Computed values

compound, system, theory, result
gaseous RuH2Cl2, name: dichlorodihydridoruthenium, ωB97M-V without VV10//ωB97X-D3(BJ), dipole moment 0.41 D
isolated system of one neutral neon atom and one neutral zinc atom, "for the lowest state found, signed by the polarity of the zinc end", scalar-relativistic r²SCAN, dipole moment (1.6 Å apart) -3.03 D; dipole moment (1.8 Å apart) -2.38 D; dipole moment (2 Å apart) -1.78 D; dipole moment (2.2 Å apart) -1.28 D; dipole moment (2.4 Å apart) -0.89 D; dipole moment (2.6 Å apart) -0.60 D
isolated system of one neutral boron atom and one neutral lead atom, "for the lowest state found, signed by the polarity of the lead end", scalar-relativistic r²SCAN, dipole moment (1.1 Å apart) 1.24 D; dipole moment (1.2 Å apart) 1.41 D; dipole moment (1.3 Å apart) 1.46 D; dipole moment (1.4 Å apart) 1.43 D; dipole moment (1.5 Å apart) 1.39 D; dipole moment (1.6 Å apart) 1.37 D
gaseous Cu(nacnac)(PH3), "nacnac: N,N'-dimethyl-2,4-pentanediiminato", PBE0-D3(BJ), dipole moment 1.86 D; HOMO energy -4.96 eV; theoretical HOMO-LUMO gap 4.53 eV; zero-point energy 579.3 kJ/mol; standard entropy at 298 K 521 J/(mol K); harmonic wavenumber of the strongest infrared band 1538 cm-1
gaseous Ga(C9H21Sb)(tBu)3 (C9H21Sb has SMILES C[CH](C)[Sb]([CH](C)C)[CH](C)C), "from the crystal with space group P21/c, 4 formula units per primitive cell", rev-vdW-DF2, dipole moment 4.44 D; mean Ga-C bond length 2.059 Å; mean Ga-Sb bond length 2.962 Å
gaseous SeHEt, name: ethylhydridoselenium, ωB97M-V without VV10//ωB97X-D3(BJ), dipole moment 1.48 D
gaseous BH2N(C(CH3)(NCH(CH3)2))(CH(CH3)2), -, ωB97X-D3(BJ), dipole moment 3.83 D
gaseous InH2(OiPr), name: dihydrido(isopropoxo)indium, ωB97M-V without VV10//ωB97X-D3(BJ), dipole moment 1.56 D
gaseous BCl3(OMe2), name: trichloro(dimethyl ether)boron, ωB97M-V without VV10//ωB97X-D3(BJ), dipole moment 6.05 D
"gaseous CuC10H21N2, the monomer of Cu2(C10H21N2)2 (C10H21N2 has SMILES CCC(C)N=C(C)[N-]C(C)CC)", "from the crystal with space group C2/c, 2 formula units per primitive cell, an ordered model of a disordered crystal", rev-vdW-DF2, dipole moment 0.53 D; lowest harmonic wavenumber 10 cm-1
an isolated pair of neutral O and Rb atoms, "lowest electronic state found, positive if the Rb end is positive", scalar-relativistic r²SCAN, dipole moment (1.6 Å apart) 3.91 D; dipole moment (1.8 Å apart) 5.37 D; dipole moment (2 Å apart) 6.65 D
gaseous Pt(iPr-amd)2, "iPr-amd: N,N'-diisopropylacetamidinato", PBE0-D3(BJ), dipole moment 0.74 D; HOMO energy -4.71 eV; theoretical HOMO-LUMO gap 4.48 eV; zero-point energy 1287.6 kJ/mol; standard entropy at 298 K 746 J/(mol K); harmonic wavenumber of the strongest infrared band 1577 cm-1
gaseous SiH2Br2, -, PBE0-D3(BJ), dipole moment 1.04 D; HOMO energy -8.60 eV; theoretical HOMO-LUMO gap 7.78 eV; zero-point energy 50.9 kJ/mol; standard entropy at 298 K 310 J/(mol K); harmonic wavenumber of the strongest infrared band 832 cm-1
gaseous GeH3SiHCl2, -, ωB97X-D3(BJ), dipole moment 1.48 D
an isolated pair of neutral As and Zr atoms, "lowest electronic state found, positive if the Zr end is positive", scalar-relativistic r²SCAN, dipole moment (0.7 Å apart) 3.32 D; dipole moment (0.8 Å apart) 3.48 D; dipole moment (0.9 Å apart) 3.40 D; dipole moment (1 Å apart) 3.17 D; dipole moment (1.1 Å apart) 0.77 D; dipole moment (1.2 Å apart) 1.31 D
gaseous BaEt2, -, PBE0-D3(BJ), dipole moment 5.54 D; HOMO energy -4.56 eV; theoretical HOMO-LUMO gap 3.42 eV; zero-point energy 321.1 kJ/mol; standard entropy at 298 K 407 J/(mol K); harmonic wavenumber of the strongest infrared band 2764 cm-1